First-principles data

r²SCAN run on CuAgIn4As2Te4 (space group C222) finished: θD^el = 198.7 K
B3LYP run on thortveitite-type indium germanate, As replacing In, sublattice concentration 1/6 finished: computed width of the largest electronic gap close to EF = 3.578 eV, computed occupied-unoccupied gap = 3.578 eV; vs observed: undoped In2Ge2O7 (C2/m): band gap = 4.43 eV
PBEsol+SOC run on CrPt5, (010)-oriented film, ca. 12 Å thick finished: work function Φ = 5.42 eV
DFT-LDA run on Zr4TiN5 (space group R-3m) finished: density of electronic states g(E) within roughly 0.4 eV on either side of the Fermi level = 0.358 states/eV per atom